Calculated properties

SnS2, ultrathin sheet by HSE => calculated energy gap 2.43 eV